At the r²SCAN+rVV10 level, bare HfO$_{2}$(001) (monoclinic, rearranged, 0.9 HF adsorbed per nm²) (1.05 nm² cell) shows a ⟨q$_{Bader}$⟩, added F, CN_Hf = 1 of -0.76 e and a ⟨d(F–Hf)⟩ for added F bonded to 1 Hf of 1.961 Å.